{"compound": "hexagonal TiB2(0001) grown on hexagonal Ti3AlC2(0001)", "method": "r2SCAN+rVV10", "work of separation W_sep [J/m2]": 8.38, "d_min (film–substrate) [angstrom]": 2.42, "contact potential difference [eV]": 1.37}
{"compound": "cubic KBr(100) grown on orthorhombic AlInN2(010) [wurtzite (10-10)]", "method": "r2SCAN+rVV10", "work of separation W_sep [J/m2]": 0.458, "d_min (film–substrate) [angstrom]": 2.93, "dipole-induced potential shift at the interface [eV]": -1.13}